Simulation summary

| formula | space group | system | theory | result | experiment |
|---|---|---|---|---|---|
| Ni5Al4Si6 | I4/mmm | - | r²SCAN | mass per unit volume 4.64 g/cm^3; decomposition energy ΔEd (compound minus competing phases) -22 meV per atom; cohesive energy (E_coh) 4.85 eV/atom; D(EF) 0.25 per eV per atom | - |
| 12R-BaFeO3 | - | - | r²SCAN+U | mass per unit volume 6.12 g/cm^3; decomposition energy ΔEd (compound minus competing phases) 8 meV per atom; D(EF) 0.12 per eV per atom | BaFeO3 (perovskite type): density = 6.303 g/cm³ (X-ray cell volume) |
| Mo3N4S7Cl4 | #1 | spin-unpolarized | r²SCAN+rVV10 | mass per unit volume 2.76 g/cm^3; cohesive energy (E_coh) 4.17 eV/atom | - |
| La3Yb2Sb3As | #193 | - | r²SCAN | mass per unit volume 7.34 g/cm^3; cohesive energy (E_coh) 4.30 eV/atom; D(EF) 0.656 per eV per atom | - |
| CaRh6SbAs3 | P-6m2 | - | GGA-PBEsol | mass per unit volume 9.51 g/cm^3; D(EF) 0.51 per eV per atom | - |
| manganic fluoride | #175 | - | r²SCAN+U | mass per unit volume 2.97 g/cm^3 | MnF3 (triclinic, distorted rhombohedral, P-1): density = 3.66 g/cm³ (powder, X-ray diffraction) |
| ThPSe | #14 | - | r²SCAN+rVV10 | mass per unit volume 7.98 g/cm^3; decomposition energy ΔEd (compound minus competing phases) -44 meV per atom; cohesive energy (E_coh) 5.90 eV/atom; D(EF) 0.11 per eV per atom | - |
| RbMnF5 | #123 | - | r²SCAN+U | mass per unit volume 3.34 g/cm^3; decomposition energy ΔEd (compound minus competing phases) 54 meV per atom | - |
| FeSc2CrN4 | C2 | - | r²SCAN+rVV10 | mass per unit volume 5.18 g/cm^3; decomposition energy ΔEd (compound minus competing phases) 82 meV per atom; cohesive energy (E_coh) 5.87 eV/atom | - |
| RbMnF4 | P21/c | - | r²SCAN | mass per unit volume 3.90 g/cm^3; decomposition energy ΔEd (compound minus competing phases) -16 meV per atom; cohesive energy (E_coh) 4.25 eV/atom | - |
| TaTeBr3 | #13 | - | r²SCAN+D4 | mass per unit volume 5.93 g/cm^3; decomposition energy ΔEd (compound minus competing phases) 16 meV per atom | - |
| GdMgAu2 | #123 | - | GGA-PBE | mass per unit volume 11.10 g/cm^3; cohesive energy (E_coh) 3.55 eV/atom; D(EF) 0.63 per eV per atom | - |
| antimony orthophosphate | #80 | - | r²SCAN+D4 | mass per unit volume 4.98 g/cm^3; decomposition energy ΔEd (compound minus competing phases) 107 meV per atom | SbPO4 (P21/m): density = 4.45 g/cm³ (X-ray density) |
| RbCrCl3 | #15 | - | PBE+U | mass per unit volume 2.77 g/cm^3 | - |
| rock-salt mercury oxide | #225 | - | r²SCAN+rVV10 | mass per unit volume 12.74 g/cm^3; decomposition energy ΔEd (compound minus competing phases) 134 meV per atom; cohesive energy (E_coh) 2.11 eV/atom; D(EF) 0.30 per eV per atom | HgO (Pnma): density = 11.14 g/cm³ (298 K); HgO (rhombic, Pnma): cohesive energy = 2.0619 eV per atom (0 K) |
| K2LiNi3O8 | #166 | - | r²SCAN | mass per unit volume 3.81 g/cm^3; cohesive energy (E_coh) 4.08 eV/atom; D(EF) 0.35 per eV per atom | - |
| Ba3In3Ge20 | P42/mmc | - | r²SCAN | mass per unit volume 5.44 g/cm^3; decomposition energy ΔEd (compound minus competing phases) 38 meV per atom; cohesive energy (E_coh) 3.69 eV/atom; D(EF) 0.39 per eV per atom | - |
| CrReF6 | I4/mmm | - | r²SCAN+U | mass per unit volume 4.43 g/cm^3 | - |
| K4Mn3F11 | #6 | - | r²SCAN+U | mass per unit volume 3.07 g/cm^3; decomposition energy ΔEd (compound minus competing phases) 45 meV per atom | - |
| LaMgIO6 | #163 | - | GGA-PBE | mass per unit volume 5.12 g/cm^3; cohesive energy (E_coh) 4.68 eV/atom | - |
| antiperovskite Ti3TlN | - | - | r²SCAN | mass per unit volume 8.07 g/cm^3; decomposition energy ΔEd (compound minus competing phases) 38 meV per atom; cohesive energy (E_coh) 5.05 eV/atom; D(EF) 0.43 per eV per atom | - |
| Cs3Fe2F9 | #194 | - | r²SCAN+U | mass per unit volume 4.09 g/cm^3; decomposition energy ΔEd (compound minus competing phases) 18 meV per atom | - |
| RbTe6 | #15 | - | r²SCAN+rVV10 | mass per unit volume 5.64 g/cm^3; decomposition energy ΔEd (compound minus competing phases) 8 meV per atom; cohesive energy (E_coh) 2.58 eV/atom; D(EF) 0.13 per eV per atom | - |
| SrMn2P2 | #139 | - | r²SCAN | mass per unit volume 4.36 g/cm^3; cohesive energy (E_coh) 4.00 eV/atom | - |